| Formula | Space group | Method | Result | experiment |
|---|---|---|---|---|
| CaLa3Zn4 | P4/mmm | DFT-r2SCAN | electric field gradient Vzz at Ca 0.46 ×10²¹ V/m²; Ca-site field-gradient asymmetry parameter 0.00; size of the Ca NMR quadrupolar coupling CQ 0.454 MHz; highest-frequency Ca NQR line 0.097 MHz; electric field gradient Vzz at Zn -0.25 ×10²¹ V/m²; Zn-site field-gradient asymmetry parameter 0.16 | - |
| tetragonal ZnAl₂S₄ | I-42m | DFT-HSE06 | calculated bandgap 4.06 eV | ZnAl2S4 (spinel, Fd-3m): band gap 3.42 eV |